Calculated properties

According to DD-PBE0 on HSE06 geometries, interstitial K in alpha-quartz SiO2 (P3221) (charge 0, spin 1/2, about C1 symmetry, nucleus: Si with 4 O at 1.68 to 1.75 Å, with the most spin) (remark: this charge is never the stable one) has a ∫(ρ↑ − ρ↓) dV over the atom's Voronoi cell of 0.591 electrons.
According to DD-PBE0 on HSE06 geometries, Ni on La's site in hexagonal La2O3 (P-3m1) (charge -2, spin 1/2, about C1 symmetry, nucleus: La with 7 O at 2.33 to 2.98 Å, 3.51 Å from the atom with the most spin, mean of 2 alike) has a ∫(ρ↑ − ρ↓) dV over the atom's Voronoi cell of 0.001 electrons.
At the HSE06 level, the complex formed by a C-on-Si antisite and vanadium substituting for Si in 4H-silicon carbide (4H polytype, charge -1, spin 1, on the quasi-cubic site of Si and the quasi-cubic site of Si, about C1 symmetry, nucleus: Si with 4 C at 1.85 to 1.91 Å, 3.17 Å from the atom with the most spin) shows a ∫(ρ↑ − ρ↓) dV over the atom's Voronoi cell of 0.008 electrons, an atomic s spin population ρ_s (PAW sphere) of 0.003 electrons and a l = 1 component of the spin population in the atom's PAW sphere of 0.004 electrons.
According to DD-PBE0 on HSE06 geometries, the complex formed by Y substituting for Al and a N interstitial in AlN (aluminum nitride) (charge 0, spin 1/2, about Cs symmetry, nucleus: Y with 6 N at 2.16 to 2.86 Å, part of the defect, 2.28 Å from the atom with the most spin) has a ∫(ρ↑ − ρ↓) dV over the atom's Voronoi cell of 0.046 electrons.
According to HSE06, the complex formed by Ga substituting for Al and La substituting for Al in alpha-alumina (charge +2, spin 1, about C1 symmetry, nucleus: La with 10 O at 2.14 to 3.01 Å, part of the defect, 4.19 Å from the atom with the most spin) has a ∫(ρ↑ − ρ↓) dV over the atom's Voronoi cell of 0.042 electrons, an atomic s spin population ρ_s (PAW sphere) of 0.004 electrons, a l = 1 component of the spin population in the atom's PAW sphere of 0.025 electrons, an atomic d spin population ρ_d (PAW sphere) of 0.012 electrons and a f-electron spin density integrated over the atomic PAW sphere of 0.004 electrons.
According to HSE06, Nb on Ga's site in zinc-blende GaP (F-43m) (charge +1, spin 1/2, about D2d symmetry, nucleus: P with 4 Ga at 2.35 to 2.36 Å, 4.55 Å from the atom with the most spin, mean of 4 alike) has a ∫(ρ↑ − ρ↓) dV over the atom's Voronoi cell of 0.002 electrons and a l = 1 component of the spin population in the atom's PAW sphere of 0.001 electrons.
According to DD-PBE0 on HSE06 geometries, F on O's site next to La on Zr's site in monoclinic ZrO2 (P21/c) (charge +1, spin 1/2, on the O site with 3 Zr at a mean 2.09 Å, about C1 symmetry, nucleus: La with 6 O at 2.29 to 2.44 Å and 1 F at 2.32 Å, part of the defect, 2.36 Å from the atom with the most spin) (remark: a lower, rearranged state exists) has a ∫(ρ↑ − ρ↓) dV over the atom's Voronoi cell of 0.024 electrons.
At the r2SCAN on HSE06 geometries level, Ir substituting for Ga in GaAs (gallium arsenide) (charge +1, spin 1/2, about C3v symmetry, nucleus: Ga with 4 As at 2.45 to 2.46 Å, 7.97 Å from the atom with the most spin, mean of 3 alike) (remark: sensitive to the k-mesh) shows a ∫(ρ↑ − ρ↓) dV over the atom's Voronoi cell of 0.006 electrons.
According to PBEsol on HSE06 geometries, the complex formed by Ca substituting for Hf and a vacancy on the O sublattice in m-hafnium oxide (charge -1, spin 1/2, on the O site with 3 Hf at a mean 2.08 Å, about C1 symmetry, nucleus: Hf with 6 O at 2.03 to 2.22 Å, with the most spin) has a ∫(ρ↑ − ρ↓) dV over the atom's Voronoi cell of 0.304 electrons.
According to r2SCAN on HSE06 geometries, the complex formed by substitutional Al and substitutional Al in diamond (carbon) (charge +1, spin 1/2, about Cs symmetry, nucleus: C with 4 C at 1.53 to 1.54 Å, 2.4 Å from the atom with the most spin, mean of 2 alike) has a ∫(ρ↑ − ρ↓) dV over the atom's Voronoi cell of 0.033 electrons.
According to PBEsol on HSE06 geometries, Pt on Ti's site in tetragonal SrTiO3 (I4/mcm) (charge -1, spin 1/2, about C1 symmetry, nucleus: Ti with 6 O at 1.81 to 2.06 Å, 3.94 Å from the atom with the most spin) (remark: some of the distortion may be the host's own) has a ∫(ρ↑ − ρ↓) dV over the atom's Voronoi cell of 0.063 electrons.
According to HSE06, the complex formed by substitutional Au and a Fe interstitial defect in Si (silicon) (charge +1, spin 1, about Cs symmetry, nucleus: Si with 4 Si at 2.35 to 2.36 Å, 4.94 Å from the atom with the most spin) (remark: may be spin-contaminated) has a ∫(ρ↑ − ρ↓) dV over the atom's Voronoi cell of -0.029 electrons, an atomic s spin population ρ_s (PAW sphere) of -0.003 electrons and a l = 1 component of the spin population in the atom's PAW sphere of -0.013 electrons.
At the r2SCAN on HSE06 geometries level, the complex formed by B substituting for Si and a N-on-O antisite in sinoite (disilicon dinitride oxide) (charge +1, spin 1/2, about C1 symmetry, nucleus: Si with 4 N at 1.66 to 1.77 Å, 1.75 Å from the atom with the most spin) shows a ∫(ρ↑ − ρ↓) dV over the atom's Voronoi cell of 0.000 electrons.
At the DD-PBE0 on HSE06 geometries level, Al on Zr's site next to Al on Zr's site in HfZrO4 (Pc) (polar orthorhombic phase, Hf and Zr in alternate (001) planes, charge -1, spin 1/2, about C1 symmetry, nucleus: Hf with 7 O at 2.03 to 2.32 Å, 2.21 Å from the atom with the most spin) (remark: this charge is never the stable one) shows a ∫(ρ↑ − ρ↓) dV over the atom's Voronoi cell of -0.006 electrons.
According to PBEsol on HSE06 geometries, the complex formed by Cu substituting for Zn and Sn substituting for Zn in ZnO (zinc oxide) (charge +2, spin 1/2, about C1 symmetry, nucleus: Sn with 4 O at 1.95 to 1.96 Å, part of the defect, 3.49 Å from the atom with the most spin) has a ∫(ρ↑ − ρ↓) dV over the atom's Voronoi cell of -0.001 electrons.
At the HSE06 level, substitutional Co in Ge (germanium) (at the measured lattice, charge -2, spin 3/2, about Td symmetry, nucleus: Ge with 4 Ge at 2.44 to 2.46 Å, 3.97 Å from the atom with the most spin, mean of 12 alike) shows a ∫(ρ↑ − ρ↓) dV over the atom's Voronoi cell of 0.015 electrons, an atomic s spin population ρ_s (PAW sphere) of 0.003 electrons, a l = 1 component of the spin population in the atom's PAW sphere of 0.004 electrons and an atomic d spin population ρ_d (PAW sphere) of 0.001 electrons.
According to DD-PBE0 on HSE06 geometries, Hg substituting for Sn in rutile tin dioxide (charge -1, spin 1/2, about C2h symmetry, nucleus: Hg with 6 O at 2.14 to 2.31 Å, part of the defect and with the most spin) has a ∫(ρ↑ − ρ↓) dV over the atom's Voronoi cell of 0.284 electrons.
According to PBEsol on HSE06 geometries, the complex formed by Sn substituting for Ge and a H interstitial defect in zincblende GeSi (an ordered alloy, charge 0, spin 1/2, about C3v symmetry, nucleus: Ge with 4 Si at 2.40 Å, 4.04 Å from the atom with the most spin, mean of 3 alike) (remark: this charge is never the stable one; sensitive to the k-mesh) has a ∫(ρ↑ − ρ↓) dV over the atom's Voronoi cell of 0.018 electrons.
At the DD-PBE0 on HSE06 geometries level, the complex formed by S substituting for P and a vacancy on the P sublattice in InP (indium phosphide) (charge +1, spin 1/2, about C1 symmetry, nucleus: P with 4 In at 2.55 to 2.57 Å, 2.57 Å from the atom with the most spin) (remark: this charge is never the stable one) shows a ∫(ρ↑ − ρ↓) dV over the atom's Voronoi cell of 0.059 electrons.
At the r2SCAN on HSE06 geometries level, the complex formed by Be substituting for Ga and Mn substituting for Ga in GaN (gallium nitride) (charge -1, spin 2, about Cs symmetry, nucleus: N with 1 Be at 1.83 Å, 1 Mn at 1.92 Å and 2 Ga at 1.97 Å, 1.92 Å from the atom with the most spin) shows a ∫(ρ↑ − ρ↓) dV over the atom's Voronoi cell of -0.062 electrons.
At the r2SCAN on HSE06 geometries level, the complex formed by Mg substituting for Si and a Si-on-N antisite in β-silicon nitride (#176) (charge -2, spin 1/2, on the N site with 3 Si at a mean 1.74 Å, about Cs symmetry, nucleus: Si with 3 N at 1.76 to 1.78 Å and 1 Si at 2.21 Å, 2.21 Å from the atom with the most spin, mean of 2 alike) shows a ∫(ρ↑ − ρ↓) dV over the atom's Voronoi cell of 0.034 electrons.
According to HSE06, Ag on Mg's site in MgO (Fm-3m) (charge +1, spin 1, about Oh symmetry, nucleus: Mg with 6 O at 2.08 to 2.13 Å, 3.01 Å from the atom with the most spin, mean of 12 alike) has a ∫(ρ↑ − ρ↓) dV over the atom's Voronoi cell of -0.004 electrons and a l = 1 component of the spin population in the atom's PAW sphere of -0.001 electrons.
At the r2SCAN on HSE06 geometries level, the complex formed by Ca substituting for Y and Ge substituting for Y in cubic yttrium oxide (#206) (charge +1, spin 1/2, on the Y site with 6 O at a mean 2.28 Å and the Y site with 6 O at a mean 2.28 Å, about C1 symmetry, nucleus: Y with 6 O at 2.19 to 2.43 Å, 2.29 Å from the atom with the most spin) shows a ∫(ρ↑ − ρ↓) dV over the atom's Voronoi cell of -0.008 electrons.
At the HSE06 level, Os substituting for Ga in monoclinic gallium oxide (charge +2, spin 3/2, on the Ga site with 6 O at a mean 2.00 Å, about Cs symmetry, nucleus: Os with 6 O at 1.92 to 2.00 Å, part of the defect and with the most spin) shows a ∫(ρ↑ − ρ↓) dV over the atom's Voronoi cell of 2.091 electrons, an atomic s spin population ρ_s (PAW sphere) of 0.114 electrons, a l = 1 component of the spin population in the atom's PAW sphere of 0.016 electrons, an atomic d spin population ρ_d (PAW sphere) of 2.116 electrons and a f-electron spin density integrated over the atomic PAW sphere of -0.019 electrons.
At the r2SCAN on HSE06 geometries level, the complex formed by B substituting for Si and F substituting for O in HfSiO4 (hafnium silicate) (#141) (charge -1, spin 1/2, about Cs symmetry, nucleus: Si with 4 O at 1.65 to 1.70 Å, 2.55 Å from the atom with the most spin) (remark: this charge is never the stable one) shows a ∫(ρ↑ − ρ↓) dV over the atom's Voronoi cell of 0.150 electrons.
At the DD-PBE0 on HSE06 geometries level, the complex formed by Al substituting for In and Mo substituting for In in bixbyite indium oxide (charge +2, spin 1/2, on the In site with 6 O at a mean 2.18 Å and the In site with 6 O at a mean 2.19 Å, about C1 symmetry, nucleus: Mo with 6 O at 1.81 to 2.24 Å, part of the defect and with the most spin) shows a ∫(ρ↑ − ρ↓) dV over the atom's Voronoi cell of 0.819 electrons.
According to r2SCAN on HSE06 geometries, the complex formed by Mg substituting for Ti and a vacancy on the O sublattice in rutile titanium dioxide (#136) (charge -1, spin 1/2, about C1 symmetry, nucleus: O with 3 Ti at 1.88 to 2.04 Å, 2.04 Å from the atom with the most spin, mean of 2 alike) has a ∫(ρ↑ − ρ↓) dV over the atom's Voronoi cell of 0.010 electrons.